Simulation summary

* PtCoFe$_{2}$La$_{2}$B$_{4}$ in C222, no. 21: HSE06 bulk modulus 142 GPa
* CdHg5S2Se2Te2 in C2: Stillinger-Weber (force field) bulk modulus 51 GPa
* cesium rubidium copper antimonide (Cs$_{3}$Rb$_{2}$CuSb$_{2}$) in R-3m, no. 166: PET-OMat-S (machine-learned potential) bulk modulus 13 GPa
* ZrCoCu$_{2}$ intermetallic in I4/mmm, no. 139: PBEsol bulk modulus 168 GPa
* titanium vanadium carbide (TiV$_{2}$C$_{2}$) in R-3m, no. 166: MACE-MPA-0 (machine-learned potential) bulk modulus 263 GPa
* Co$_{4}$Ni intermetallic in Immm, no. 71: MEAM (force field) bulk modulus 201 GPa
* copper zinc bromide (Cu$_{2}$ZnBr$_{4}$) in P-42m, no. 111: GFN1-xTB (tight binding) bulk modulus 23 GPa
* scandium zirconium nitride (Sc$_{4}$ZrN$_{4}$) in I4/m, no. 87: PBEsol bulk modulus 179 GPa
* RuCuAl$_{4}$ intermetallic in P4/nbm, no. 125: PET-OMAD-S (machine-learned potential) bulk modulus 92 GPa
* NbW$_{4}$Mo intermetallic in Amm2, no. 38: PET-MAD-S 1.6 (machine-learned potential) bulk modulus 205 GPa
* palladium telluride (Pd$_{7}$Te) in Fm-3m, no. 225: HSE12 bulk modulus 167 GPa
* barium bismuth antimonide (BaBiSb) in C2/c, no. 15: PBEsol bulk modulus 43 GPa
* Hf2TeSe in Pc: PET-OMat-S (machine-learned potential) bulk modulus 118 GPa
* magnesium nickel palladium oxide (Mg$_{2}$NiPdO$_{6}$) in R3, no. 146: PBEsol bulk modulus 173 GPa
* MnCo2Bi3S6 in C2/m: PET-OMat-S (machine-learned potential) bulk modulus 79 GPa
* Co$_{2}$PdNi$_{2}$ intermetallic in R-3m, no. 166: EAM (force field) bulk modulus 163 GPa